According to r2SCAN shifted to the HSE06 gap, KRuO3 (#148) has an ordinary refractive index at 589 nm of 3.12 and a RI at 589 nm (along c) of 2.24. According to r2SCAN meta-GGA, Mg2TiFeRh4 (#123) has an interband ε2 at 0.5 eV of 19, an interband ε2 at 0.75 eV of 40, an interband ε2 at 1 eV of 52, an interband ε2 at 1.25 eV of 36, an interband ε2 at 1.5 eV of 30 and an interband ε2 at 2 eV of 25. According to r2SCAN+U, CsGaUI6 (#163) has a mean Cs Bader volume of 42.6 Å^3, a mean Ga Bader volume of 24.4 Å^3, a mean U Bader volume of 22.1 Å^3 and a mean I Bader volume of 55.2 Å^3. At the r2SCAN shifted to the HSE06 gap level, Cs4RbNp3O12 (Immm) shows a n∞ of 1.92, an optical dielectric constant of 3.70, an optical constant n at 589 nm of 1.97, a long-wavelength refractive-index anisotropy of 0.028, a birefringence value (Δn) at λ = 589 nm of 0.036 and an Abbe coefficient of 28. At the r2SCAN+rVV10 level, yttrium sesquichloride (#12) shows an elastic constant C11 of 57.8 GPa, an elastic constant C12 of 17.6 GPa, an elastic constant C13 of 20.1 GPa, an elastic constant C22 of 78.5 GPa, an elastic constant C23 of 26.6 GPa and an elastic constant C33 of 79.9 GPa. At the r2SCAN+rVV10 level, CsAg2Br2F (#11) shows a fluorine 2p occupation number per atom of 5.7 and an occupied F 2p band centre relative to the VBM of -3.66 eV. At the r2SCAN+rVV10 level, Tl3Ca2NpSe6 (#12) shows a minimum neptunium–selenium bond distance d_min of 2.75 Å, a minimum calcium–selenium bond distance d_min of 2.95 Å and a minimum thallium–selenium bond distance d_min of 3.22 Å. According to r2SCAN+rVV10, RbLiIn2I8 (P-3) has a minimum indium–iodine bond distance d_min of 2.73 Å, a minimum lithium–iodine bond distance d_min of 2.96 Å and a minimum rubidium–iodine bond distance d_min of 4.19 Å. At the r2SCAN meta-GGA level, InIrO4 (I41md) shows a density of states at the Fermi energy of 0.055 per eV per atom. At the r2SCAN meta-GGA level, Zr6PdAl2 (#189) shows an interband ε2 at 3 eV of 13 and an interband ε2 at 5 eV of 8.1. According to r2SCAN meta-GGA, La2Mg3Cu9 (#21) has an interband ε2 at 3 eV of 9.8 and an interband ε2 at 5 eV of 6.9. At the r2SCAN meta-GGA level, Li(O2)4 (#166) shows a mean atomic volume of 12 Å³ per atom. According to HSE06 hybrid DFT, Ba6N2Te3 (#167) has a calculated energy band gap of 2.4 eV. According to r2SCAN meta-GGA, Ta5Cr4Mn (#123) has a C_abs/V of a small sphere in water (400–700 nm) of 8.8 μm²/μm³ and a C_abs/V of a small sphere in water (700–1350 nm) of 5.4 μm²/μm³. According to r2SCAN meta-GGA, Ag2Zn3 (#139) has an Ag 4d PDOS at EF (states/eV/Ag atom) of 0.029 and a Zn 3d PDOS at EF (states/eV/Zn atom) of 0.004. According to r2SCAN meta-GGA, Bi2RuO6 (C2/m) has an oxygen 2p occupation number per atom of 4.9 and an occupied O 2p band centre relative to the VBM of -3.53 eV.